DFT results

Q: What does r2SCAN+rVV10 give for Nb2AsS10 (space group P21212)?
A: The electron band mass is 1.10 m₀.

Q: What does DFT-r2SCAN give for KTaV2O8 (space group Pnma, No. 62)?
A: The shear modulus is 18.3 GPa, the modulus of elasticity in tension is 44.8 GPa, the Poisson coefficient is 0.22, the D_calc is 4.10 g/cm³, the incompressibility K is 20.9 GPa and the universal elastic anisotropy (AU) is 4.6.

Task: estimate the DFT-r2SCAN result for Hf2ZnAl3 (space group R-3m, No. 166).
Answer: n(Hf 5d) per atom summed over filled states 3.3, centre of gravity of the occupied Hf 5d states with respect to the Fermi energy -1.81 eV, n(Zn 3d) per atom summed over filled states 9.9, centre of gravity of the occupied Zn 3d states with respect to the Fermi energy -7.76 eV, n(Al 3p) per atom summed over filled states 2.5 and centre of gravity of the occupied Al 3p states with respect to the Fermi energy -3.69 eV

Q: What does DFT-r2SCAN give for ZrTiPt2Sn2 (space group Pm, No. 6)?
A: The n(Sn 5s) per atom summed over filled states is 1.4, the occupied Sn 5s band center relative to the valence band maximum is -7.64 eV, the n(Sn 5p) per atom summed over filled states is 3.1 and the occupied Sn 5p band center relative to the valence band maximum is -2.76 eV.